Computed values

| Formula | Space group | System | Theory | Result |
|---|---|---|---|---|
| HfNbAg | P4/nmm | - | HSEsol | calculated band gap 0.00 eV |
| Ti4AgZn | P4/mmm | - | HSE06 | calculated band gap 0.00 eV |
| Sc3ZnAl2 | P4/mmm | - | PET-OMat-S (machine-learned potential) | cell volume per atom 19.2 Å³/atom |
| Ca2PdAu3In2 | P3m1 | Sr substituting for Ca (14-fold site), 1 in 8 | HSE12s | electronic density of states near the Fermi level (within about 0.4 eV) 0.379 states/eV per atom |